crystal	symmetry	system	method	remark	result
amorphous In-Ga-Zn oxide (In:Ga:Zn = 2:1:3)	-	O atom (bonded to 2 In and 2 Zn; 3.80 Å from the defect) at an O vacancy (charge +2; the missing O was bonded to 2 In and 2 Zn; nearest metals Zn at 2.1 Å, In at 2.3 Å, In at 2.3 Å, Zn at 2.4 Å and Zn at 3.5 Å)	LAK on r²SCAN geometries	such values missed their lab check; a learned potential made the glass	quadrupole coupling C_Q of ¹⁷O -3.69 MHz
diffusion of subsurface N toward the Si/Ti-terminated TiSi(210) surface	-	axes b < c < a, 1.0 N atoms/nm², from its most stable site 2.15 to 4.3 Å deep to that up to 2.15 Å deep	RPBE on rescaled rev-vdW-DF2 geometries	not checked against measurements	overall barrier (without zero-point energy) 0.71 eV
decomposition of AlH(CH3)2* to AlH(CH3)* + CH3* on F-covered Al/Ir-terminated IrAl(110) at 9.8 F/nm²	-	slab area 1.02 × 10⁻¹⁴ cm² per cell	harmonic transition-state theory on rev-vdW-DF2	this method missed its lab check on clean surfaces' barriers; the surface itself rearranges; the layer rearranges into a higher form than its reference, and a lower one may exist; an adsorbed state may be short-lived; it may split as it lands; the layer has a lower arrangement that the search missed; the saddle has no imaginary mode on a rigid slab; the search may have missed a lower arrangement of the layer; may include a further rebuilding of the surface	log10 of the forward rate constant in s⁻¹ (200 °C) 10.5; log10 of the forward rate constant in s⁻¹ (300 °C) 10.9; log10 of the forward rate constant in s⁻¹ (400 °C) 11.1
aqueous cleavage of the Ge-H bond of GeH2(GeH3)-H (a cluster model of germanium) by acid hydrolysis with H3O⁺	-	with 3 extra water molecules treated explicitly, 1 mol L⁻¹ etchant, direct pathway involving no adduct	PBE0-D3(BJ)/SMD//B3LYP-D4	this method missed its lab check; ωB97M-V's barriers for Ge and SiGe are far above those from measured etch rates	Gibbs energy barrier at 25 °C (largest rise from the reactants or any minimum reached first) 140.2 kJ/mol; log10 of the Eyring rate per bond in s⁻¹ (25 °C, 1 mol/L of etchant) -11.8
HfO2	Pca2_1	fluorine-on-oxygen substitution complexed with a titanium-on-hafnium substitution, charge -1, spin 1, on the O site with 3 Hf at a mean 2.10 Å, about C1 symmetry, nucleus: Ti with 6 O at 2.16 to 2.39 Å and 1 F at 2.20 Å, part of the defect and with the most spin	HSE06	transition-metal guests' couplings missed their lab check; much of the isotropic part may be the PAW potential's error; the electron may be partly the host's own; the orbital term is left out, and may be large	isotropic ⁴⁷Ti hyperfine coupling a 43.3 MHz
hydroxylated α-Al2O3(0001), with 15.3 bridging OH per nm²	-	Cl atom (in Cl2Si; bonded to Si; accepting an H bond from O; Cl-Si 2.23 Å) of the adsorbed product of the step O-H* + O-SiCl3* → (O)2SiCl2* + HCl (earlier: SiCl4 binds at O-H and loses Cl as HCl), coverage 0.73 per nm²	r²SCAN+rVV10	the product may have lower forms	hydrogen-bond length from H to its acceptor (accepted from O) 2.02 Å; height above the adsorbate-free surface's top heavy atom 2.4 Å
otherwise H-covered AlN(0001)-2×2 with N adatoms	-	reaction C2H5* + H* → C2H6(g) (recombinative desorption) at an adatom and the nearest rest atom (N-C2H5 and Al-H), 1.00 nm² cell	transition-state theory on rev-vdW-DF2//r²SCAN+rVV10	r2SCAN+rVV10 missed its lab check on barriers; a lower path may exist	log10 of the rate constant of crossing the barrier in s⁻¹ (1100 °C) 2.3; log10 of the rate constant of crossing the barrier in s⁻¹ (1350 °C) 4.4; log10 of the rate constant of crossing the barrier in s⁻¹ (1600 °C) 5.9
wurtzite Al0.67Sc0.33N(0001) film sandwiched between Ti-terminated TiN(111) electrodes under short-circuit conditions	-	8 cation planes thick, ordered alloy with zigzag chains of the rarer cation, rock-salt TiN strained to fit the film, single domain, with In in place of all the outermost cations at its top interface, polarized toward the top interface, planes counted from the interface that the polarization points away from	r²SCAN+rVV10	not checked against measurements; the electrode is strained by up to 5.6%; an interface reacted	density of states at the Fermi level in cation plane 7 0.037 per eV per cation; density of states at the Fermi level in cation plane 8 0.17 per eV per cation
a-InZnO (In:Zn = 5:1)	-	O atom (bonded to 2 In and 1 Zn at 1.84 to 2.07 Å), defect-free quenched configuration #4	r2SCAN	such values missed their lab check; a learned potential made the glass	quadrupole coupling C_Q of ¹⁷O 4.06 MHz; field-gradient asymmetry η 0.55
α-cristobalite SiO2(101) with 4.9 single silanols per nm²	-	band of the antisymmetric N-C stretch of CH3 bonded to N (mixed with the rock of CH3 bonded to N; 2 modes per cell) at the reacting site after the step O-SiMe3* + Sn(NMe2)4 → O-Sn(NMe2)3* + SiMe3(NMe2) (earlier: SiMe3(NMe2) binds at O-H and loses NMe2 as HNMe2), 1.6 nm² cell	PBEsol	such values missed their lab check in r2SCAN+rVV10; the product may have lower forms	harmonic wavenumber (intensity-weighted mean) 1200 cm-1
product complex of the gas-phase ligand exchange W((CH3)3CN)2(N(CH3)2)2 + Si2H6 → WH((CH3)3CN)2(N(CH3)2) + CH3N(CH3)SiH2SiH3	-	multiplicity = 1	ωB97X-D3(BJ)	-	W-N distance (bond that the reaction breaks) 2.47 Å; W-N Mayer bond order (bond that the reaction breaks) 0.26; Si-H distance (bond that the reaction breaks) 3.05 Å; Si-H Mayer bond order (bond that the reaction breaks) 0.00; W-H distance (bond that the reaction forms) 1.75 Å; W-H Mayer bond order (bond that the reaction forms) 0.92
(01-12)-oriented InF3 surface	-	top In atom (originally bonded to 6 F) carrying 1 SCH3 (the surface has 1 F fewer), periodic surface cell, 1.17 nm² in area	r²SCAN+rVV10	-	Bader charge of the In atom 2.08 e; total Bader charge of the ligands -0.32 e; outward displacement of the In atom 0.08 Å; length of the In atom's shortest bond to the surface 2.08 Å; number of the In atom's remaining bonds to the surface 5
single Cr atom adsorbed on Ta(100)	-	-	transition-state theory on PBEsol with r²SCAN+rVV10's prefactor	the same calculation in r2SCAN+rVV10 missed its lab check on barriers; functionals disagree on its spin	rate per path of hopping in the easiest direction (25 °C) 2.7e-05 s⁻¹; rate per path of hopping in the easiest direction (100 °C) 0.073 s⁻¹; rate per path of hopping in the easiest direction (250 °C) 590 s⁻¹; rate per path of hopping in the easiest direction (400 °C) 87000 s⁻¹
the reaction HfCpCl3* → Hf(cyclo[CCHCHCHCH])Cl3* + H* on Hf/N-terminated HfN(100)	-	-	harmonic transition-state theory on optB88-vdW//rev-vdW-DF2	the same calculation in rev-vdW-DF2 missed its lab check on barriers	log10 of the forward rate constant in s⁻¹ (200 °C) 3.4; log10 of the forward rate constant in s⁻¹ (300 °C) 5.0; log10 of the forward rate constant in s⁻¹ (400 °C) 6.1; log10 of the backward rate constant in s⁻¹ (300 °C, per site at unit coverages) -4.2; log10 of the reaction probability per collision from the gas (300 °C) 0.0
the aqueous cleavage of the Ge-Ge bond of Ge(OH)3-GeH3 (a cluster model of germanium) by water (helped by NH3)	-	3 further explicit waters, etchant at 1 mol/L, associative path	r²SCAN-D4/SMD//B3LYP-D4	this method missed its lab check; ωB97M-V's barriers for Ge and SiGe are far above those from measured etch rates	Gibbs energy barrier at 25 °C (largest rise from the reactants or any minimum reached first) 94.1 kJ/mol; log10 of the Eyring rate per bond in s⁻¹ (25 °C, 1 mol/L of etchant) -3.7
fivefold-coordinated site on the α-AlF3 (01-12) surface	-	ligand transfer F* + SiCl3(CH3) → Cl* + SiFCl2(CH3), which hands Cl to a top Al atom (originally bonded to 5 F), periodic surface cell, 1.92 nm² in area	ωB97M-V//r²SCAN+rVV10	r2SCAN+rVV10 missed its lab check on barriers; a more strongly bound state lies off this path; the ligand ends on another atom	overall barrier (largest rise from any state to a later one, desorption included) 0.65 eV
GaAs	F-43m	N on As's site at the Ga core of the 30° Shockley partial, Burgers vector 1/6⟨112⟩, line along ⟨110⟩, glide plane (111), core structure: glide set, with its core atoms paired along the line, one defect per 16.0 Å of line	r2SCAN	this method missed its lab check in Si	binding energy to the dislocation (positive if they attract, Fermi level 0.18 eV above the valence band) 0.51 eV; binding energy to the dislocation (positive if they attract, Fermi level 0.88 eV above the valence band) 0.44 eV
precursor complex in the gas-phase ligand metathesis of RuF5 with TiCl4 giving RuClF4 and TiCl3F	-	on the quartet potential energy surface	ωB97X-D3(BJ)	-	Ru-F distance (bond that the reaction breaks) 1.83 Å; Ru-F Mayer bond order (bond that the reaction breaks) 0.84; Ti-Cl distance (bond that the reaction breaks) 2.16 Å; Ti-Cl Mayer bond order (bond that the reaction breaks) 1.17; Ru-Cl distance (bond that the reaction forms) 3.98 Å; Ru-Cl Mayer bond order (bond that the reaction forms) 0.00
Ge(110) with a single hydrogen atom chemisorbed on each first-layer germanium atom	-	etch step F2(g) → F (on a further Ge) + F (on a further H), with the surface's Ge-Ge and Ge-H parted, which frees HF, with the surface's Ge-Ge formed (the first reaction of F2 near the Ge-Ge back bond of (*Ge)(*GeH)GeF2; once the site has reacted with 1 HF), simulation box with 1.36 nm² in-plane area	transition-state theory on rev-vdW-DF2//r²SCAN+rVV10	r2SCAN+rVV10 missed its lab check on barriers; another bond may react more easily; the saddle may be that of another motion	log10 of the rate of crossing the barrier in s⁻¹ (from the gas at 1 Torr, per free site, 250 °C) 4.9; log10 of the rate of crossing the barrier in s⁻¹ (from the gas at 1 Torr, per free site, 600 °C) 4.7
initially unpassivated 4H-SiC(11-20) with 11.2 nm⁻² adsorbed F	-	reaction HF(g) → F(surface) + 1/2 H2(g), periodic surface cell, 1.07 nm² in area	HSE06//r²SCAN+rVV10	r2SCAN+rVV10 missed its lab check on metals; a rebuilt layer, which a real surface needn't reach	mean reaction energy (from zero up to this coverage) -1.53 eV
Si(100)-(2×1), with one Cl on each dimer atom	-	etch step (*Si)2(*SiCl)SiCl + HCl(g) → (*Si)2SiCl2 + *SiHCl (HCl breaking the Si-Si dimer bond; doped with As; As in place of a subsurface Si, two bonds from the site), 1.18 nm² cell	rev-vdW-DF2//r²SCAN+rVV10	r2SCAN+rVV10 missed its lab check on barriers; a lower path may exist; a state is metallic, and so sensitive to the k-mesh; for very heavy doping, and the dopant's effect is uncertain by about 0.1 eV	activation barrier (from the adsorbed state) 1.56 eV; transition-state energy (relative to the separated reactants) 1.41 eV; reverse barrier 1.42 eV; overall barrier (largest rise from any state to a later one) 1.56 eV
second transition state for In–P bond cleavage in In(OH)2(H2O)-PH2 (InP cluster model) by HF in aqueous solution	-	2 further explicit waters, etchant at 1 mol/L, a path on which the metal first binds the new group; at this point: In-F forms and In-O breaks	B3LYP-D4/C-PCM	-	In-P distance (bond to the leaving group) 2.785 Å; magnitude of the imaginary frequency 115 cm-1; In-F distance (forming bond) 2.586 Å; angle between the forming bond and the bond to the leaving group 139 degrees
HfZrO4	Pc	chromium-on-hafnium substitution, polar orthorhombic phase, Hf and Zr in alternate (001) planes, charge 0, spin 1, about C1 symmetry, nucleus: O with 1 Cr at 1.97 Å, 2 Zr at 2.15 to 2.28 Å and 1 Hf at 2.40 Å, 1.97 Å from the atom with the most spin	r²SCAN on HSE06 geometries	in a test radical the isotropic part was over 25% off the all-electron value	isotropic ¹⁷O hyperfine coupling a 3.21 MHz; axial ¹⁷O hyperfine coupling b (A∥ = a + 2b) 4.09 MHz
OsAl	Pm-3m	Br trapped at a vacancy of Os, Br with 8 Al and 6 Os neighbors	r²SCAN+rVV10 on rescaled r²SCAN geometries	not checked against measurements; the small cell strains the interstitial, raising its energy	binding energy of interstitial Br to the vacancy (positive if they attract, without zero-point energy) 6.25 eV; binding energy of interstitial Br to the vacancy (positive if they attract, with zero-point energy from r2SCAN) 6.28 eV
Ga dangling bond with three As back-bonds plus an added F atom near the interface between HfO2 and GaAs(110)	-	d = 0.9 Å into GaAs, measured from interface 1 (HfO2 on the upper (110) face of GaAs)	HSE06	one site in one model; the site was built around H, so may be tight; a lower structure may be missing; the passivant also bonds to other atoms; not checked against measurements	binding energy (positive if bound) relative to a free F atom (charge 0 before and after) 5.87 eV; binding energy (positive if bound) relative to a free F atom (Fermi level at the VBM of GaAs) 4.84 eV; binding energy (positive if bound) relative to a free F atom (Fermi level at mid-gap of GaAs) 5.47 eV; binding energy (positive if bound) relative to a free F atom (Fermi level at the CBM of GaAs) 5.70 eV
the reaction AlH(CH3)2* → Al(CH3)2* + H* on Al-terminated Al3Ti(110) precovered with 3.6 CH3CH(CH3)O per nm²	-	1.4 nm² cell	harmonic transition-state theory on rev-vdW-DF2	this method missed its lab check on clean surfaces' barriers; the layer rearranges into a higher form than its reference, and a lower one may exist; the barrier may be too low, as DFT didn't follow the whole path	log10 of the reaction probability per collision from the gas (300 °C, if the layer doesn't block it) -6.0
a-GaZnO (Ga:Zn = 1:2)	-	Zn atom (bonded to 4 O; 3.57 Å from the defect) at an O vacancy (charge 0; the missing O was bonded to 1 Ga and 2 Zn; nearest metals Zn at 1.3 Å, Ga at 1.6 Å, Zn at 1.7 Å, Zn at 3.4 Å and Ga at 3.5 Å)	r2SCAN	such values missed their lab check; a learned potential made the glass	quadrupole coupling C_Q of ⁶⁷Zn 32.8 MHz; field-gradient asymmetry η 0.36
first transition state in the aqueous oxidation of the Si-H bond of Si(GeH3)3-H (a cluster model of SiGe) by H2O2 with NH3	-	3 further explicit waters, etchant at 1 mol/L, its parts already together, multistep oxidation; at this point: Si-O forms	B3LYP-D4/C-PCM	-	Si-H distance (bond to the leaving group) 1.485 Å; magnitude of the imaginary frequency 82 cm-1; Si-O distance (forming bond) 2.301 Å; angle between the forming bond and the bond to the leaving group 80 degrees
gaseous BeBr	-	name: beryllium monobromide	binary-encounter-Bethe (BEB) theory on G0W0 levels//ωB97X-D3(BJ)	not checked against measurements	electron energy at the peak of the ionization cross section 56 eV
GaN	-	aluminum-on-gallium substitution complexed with a calcium-on-gallium substitution, charge +1, spin 1, about C1 symmetry, nucleus: Ga with 4 N at 1.91 to 1.98 Å, 4.07 Å from the atom with the most spin	r²SCAN on HSE06 geometries	the isotropic part lacks core polarization; in a test radical the isotropic part was over 25% off the all-electron value	isotropic ⁶⁹Ga hyperfine coupling a -43.0 MHz; axial ⁶⁹Ga hyperfine coupling b (A∥ = a + 2b) 0.72 MHz
gas-phase protolysis TiCpCl3 + N2H4 → Ti(NH2NH)CpCl2 + HCl	-	-	ωB97X-D3(BJ)	-	transition-state entropy at 298 K and 1 bar (relative to the separated reactants, singlet path, step 1 of 2) -202.0 J/(mol K); zero-point contribution to the transition-state enthalpy (relative to the separated reactants, singlet path, step 1 of 2) 5.6 kJ/mol
cobalt interstitial in amorphous ZnSnO3	-	defect charge +2, EF at mid-gap, mean over cells (lowest-energy site in each)	r²SCAN+rVV10 on r²SCAN geometries	not checked against measurements; a learned potential made the glass; charge or spin leaves the guest in some cells	solution energy (against bulk Co) -1.83 eV; solution energy (against a free Co atom) -6.73 eV